1. cubic SiTe2 in No. 205: rVV10 enthalpy of formation 0.24 eV/atom
2. La3RhTe2 in I4/mmm: r2SCAN meta-GGA enthalpy of formation -1.45 eV/atom
3. tetragonal NiGa2 in No. 123: MACE-MPA-0 (machine-learned potential) enthalpy of formation -0.29 eV/atom
4. CaTaNO2 in I4/mcm: LAK enthalpy of formation -2.68 eV/atom
5. cubic Cs2KRhCl6 in No. 225: DFT (PBEsol) enthalpy of formation -1.53 eV/atom
6. HfZr7N8O4 in Imm2: MACE-MPA-0 (machine-learned potential) enthalpy of formation -2.11 eV/atom
7. rhombohedral NbRuCoAl9 in No. 146: SOGGA (remark: doubtful: it includes the strain energy of another functional's geometry) enthalpy of formation -0.26 eV/atom
8. Zr2ScCo3 in Immm: DFT (PBEsol) enthalpy of formation -0.32 eV/atom